First-principles data

| Compound | Space group | System | Method | Result |
|---|---|---|---|---|
| AsGeSe | - | 2D sheet, +2% in-plane uniaxial strain perpendicular to the shortest lattice vector, other dimensions fixed | GGA-PBE | strain energy per atom 1.657 meV per atom; in-plane uniaxial stress (+ tensile, − compressive) 0.694 N/m |
| Cd2SeTe | R3m | +2% biaxial strain in the (0001) plane | PBE+D3(BJ) | strain energy per atom 5.630 meV per atom; half-trace of the in-plane stress tensor (compression negative) 1.379 GPa |
| Al5B2P7 | Imm2, orthorhombic | +1.5% isotropic strain within the (001) plane | GFN1-xTB (tight binding) | strain energy per atom 3.266 meV per atom; half-trace of the in-plane stress tensor (compression negative) 1.834 GPa |
| GeO6Si2 | C222, orthorhombic | -1.6% isotropic strain within the (001) plane | GGA-PBE | strain energy per atom 2.969 meV per atom; half-trace of the in-plane stress tensor (compression negative) -1.878 GPa |
| AlAsIn2Sb2 | P3m1, trigonal | -1.2% isotropic strain within the (0001) plane | PET-MAD-S 1.6 (machine-learned potential) | strain energy per atom 2.824 meV per atom; half-trace of the in-plane stress tensor (compression negative) -1.240 GPa |
| 10H-silicon carbide | P3m1, trigonal | +3.6% isotropic strain within the (0001) plane | SevenNet-l3i5 (machine-learned potential) | strain energy per atom 40.36 meV per atom; half-trace of the in-plane stress tensor (compression negative) 16.40 GPa |
| delafossite PdCoO2 | R-3m | +2.4% uniaxial strain along [11-20], other dimensions held | PET-OMAD-S (machine-learned potential) | strain energy per atom 5.753 meV per atom; longitudinal stress in uniaxial tension (+) or compression (−) 7.430 GPa |
| C2InV | R3m, rhombohedral | +3% isotropic strain within the (11-20) plane | PET-OMAD-S (machine-learned potential) | strain energy per atom 16.56 meV per atom; half-trace of the in-plane stress tensor (compression negative) 6.164 GPa |
| As2HgO6 | P-31m, trigonal | (0001) biaxial strain, ε∥ = +2.25%, ε⊥ = 0 | GGA-PBE | strain energy per atom 13.96 meV per atom; half-trace of the in-plane stress tensor (compression negative) 7.956 GPa |
| Mo3NbTa | R3m, rhombohedral | +3.6% [1-100] uniaxial strain, lateral dimensions fixed | PET-OMat-S (machine-learned potential) | strain energy per atom 20.26 meV per atom; longitudinal stress in uniaxial tension (+) or compression (−) 10.28 GPa |
| zirconium tetrabromide (ZrBr4) | P2/c, monoclinic | +1.5% isotropic strain within the (001) plane | PET-OMat-S+D3(BJ) (machine-learned potential) | strain energy per atom 0.884 meV per atom; half-trace of the in-plane stress tensor (compression negative) 0.271 GPa |
| Al2As3GaIn3P3 | Cm, monoclinic | uniaxial strain ε = -2% along [001] | PET-OMat-S (machine-learned potential) | strain energy per atom 2.925 meV per atom; longitudinal stress in uniaxial tension (+) or compression (−) -1.856 GPa |
| GeInSr | Pnma, orthorhombic | uniaxial strain ε = +3% along [100] | MACE-MPA-0 (machine-learned potential) | strain energy per atom 3.634 meV per atom; longitudinal stress in uniaxial tension (+) or compression (−) 1.357 GPa |
| Cd6Se5Te | Cm, monoclinic | +0.8% isotropic strain within the (100) plane | LDA | strain energy per atom 0.699 meV per atom; half-trace of the in-plane stress tensor (compression negative) 0.585 GPa |
| PZT 50/50 (Pb2ZrTiO6) | Pmm2, orthorhombic | +3.6% isotropic strain within the (001) plane | GGA-PBE | strain energy per atom 14.85 meV per atom; half-trace of the in-plane stress tensor (compression negative) 5.264 GPa |
| Al2C2Nb3Ti | P-3m1, trigonal | +2% isotropic strain within the (0001) plane | PET-OMAD-S (machine-learned potential) | strain energy per atom 9.897 meV per atom; half-trace of the in-plane stress tensor (compression negative) 5.384 GPa |
| As2Mn3P2W | Pm, monoclinic | +2.4% isotropic strain within the (001) plane | PET-OMat-S (machine-learned potential) | strain energy per atom 10.85 meV per atom; half-trace of the in-plane stress tensor (compression negative) 4.961 GPa |
| SeTeZn2 | P-4m2, tetragonal | -0.5% isotropic strain within the (100) plane | PET-MAD-S 1.6 (machine-learned potential) | strain energy per atom 0.427 meV per atom; half-trace of the in-plane stress tensor (compression negative) -0.534 GPa |
| CoNi3Si8 | Pm-3m | +1.5% biaxial strain in the (001) plane | GGA-PBEsol | strain energy per atom 4.135 meV per atom; half-trace of the in-plane stress tensor (compression negative) 3.434 GPa |
| FePt3 | Cmmm, orthorhombic | (001) biaxial strain, ε∥ = +4.5%, ε⊥ = 0 | PET-OMat-S (machine-learned potential) | strain energy per atom 80.27 meV per atom; half-trace of the in-plane stress tensor (compression negative) 17.62 GPa |
| GeSb4SnTe8 | Cm, monoclinic | -0.5% isotropic strain within the (100) plane | PBE+D3(BJ) | strain energy per atom 0.345 meV per atom; half-trace of the in-plane stress tensor (compression negative) -0.360 GPa |
| AsBrZn2 | R3m, rhombohedral | shear strain of +0.75% between the [0001] and [1-100] directions | AM05 | strain energy per atom 0.058 meV per atom; shear stress component 0.023 GPa |
| CdMg2S4Zn | I-42m, tetragonal | -1.2% isotropic strain within the (001) plane | GGA-PBE | strain energy per atom 1.336 meV per atom; half-trace of the in-plane stress tensor (compression negative) -0.734 GPa |
| AlGa5P6 | Cm, monoclinic | -1% isotropic strain within the (100) plane | GFN1-xTB (tight binding) | strain energy per atom 2.160 meV per atom; half-trace of the in-plane stress tensor (compression negative) -1.575 GPa |
| orthorhombic tridymite (SiO2) | C2221 | +1.6% uniaxial strain along [100] | GGA-PBE | strain energy per atom 0.725 meV per atom; longitudinal stress in uniaxial tension (+) or compression (−) 0.945 GPa |
| W2MoGeSi5 | Cm | -1% uniaxial strain along [010] | GGA-PBE | strain energy per atom 1.906 meV per atom; longitudinal stress in uniaxial tension (+) or compression (−) -4.255 GPa |
| NaH2AlCO5 | Imma | +2% uniaxial strain along [001], other dimensions held | GGA-PBEsol | strain energy per atom 0.973 meV per atom; longitudinal stress in uniaxial tension (+) or compression (−) 2.069 GPa |
| Na3HF2 | C2/m | +1.6% uniaxial strain along [100] | PET-OMAD-S (machine-learned potential) | strain energy per atom 0.669 meV per atom; longitudinal stress in uniaxial tension (+) or compression (−) 1.026 GPa |
| AsIn4P2Sb | R3m, rhombohedral | +0.8% isotropic strain within the (0001) plane | GGA-PBE | strain energy per atom 1.181 meV per atom; half-trace of the in-plane stress tensor (compression negative) 0.800 GPa |
| Ba3O9Ti2Zr | P4mm, tetragonal | +0.75% isotropic strain within the (001) plane | GGA-PBEsol | strain energy per atom 1.137 meV per atom; half-trace of the in-plane stress tensor (compression negative) 2.066 GPa |
| MoS6W2 | - | 2D sheet, +2.4% in-plane uniaxial strain perpendicular to the shortest lattice vector | GGA-PBEsol | strain energy per atom 6.640 meV per atom; in-plane uniaxial stress (+ tensile, − compressive) 3.211 N/m |
| Ge6PbSi5 | P3m1, trigonal | uniaxial strain ε = +2% along [0001] | SevenNet-l3i5 (machine-learned potential) | strain energy per atom 2.080 meV per atom; longitudinal stress in uniaxial tension (+) or compression (−) 1.414 GPa |